First-principles data

compound, space group, system, functional, result
NbFe2Pt, #123, -, PET-OMat-S (machine-learned potential), single-crystal elastic constant C44 118.4 GPa; highest Γ-point phonon frequency of the simulation cell 231.6 cm-1; Poisson's ratio (Voigt–Reuss–Hill average) 0.195; vL (polycrystal) 4.102 km s⁻¹; polycrystalline shear wave velocity 2.525 km s⁻¹; θD from elastic constants 344.5 K
La4MgAgPb2, #129, superlattice period 2 + 2, GGA-PBEsol, average DOS within approximately ±0.4 eV of the Fermi level 0.872 states/eV per atom